[DFT-PBE] Ca3ZnO4 (space group R-3m, rhombohedral): ε(0) = 25.6
[DFT-PBE] ordered Sc0.25In0.25Al0.5N (space group P3m1, trigonal), -2.25% equibiaxial strain in (11-20), other strain components zero: ε(0) = 10.7
[DFT-PBE] CuAu-I Al0.5Ga0.5As, (110) in-plane biaxial strain of -1.5% (remark: doubtful): ε(0) = 13.8
[DFT-PBEsol] CsCl-type NaBr (space group Pm-3m): ε(0) = 17.1; vs experimental value: NaBr (NaCl type, Fm-3m): static permittivity = 6.4 (infrared reflectivity oscillator fit)
[DFT-PBEsol] B5AlP4As2 (space group Cm): ε(0) = 10.5
[DFT-PBE] alpha-LiAlO2 (space group R-3m, rhombohedral), (0001) in-plane biaxial strain of -1.2%: ε(0) = 11.9
[PBE+D3(BJ)] ordered GaSe0.5S0.5 (space group P63mc, hexagonal) (remark: doubtful): ε(0) = 9.5
[DFT-r2SCAN] B1 MgS, strained +1.8% in shear between [001] and [110]: ε(0) = 14.5; vs experimental value: unstrained MgS (rock salt, Fm-3m): static permittivity = 11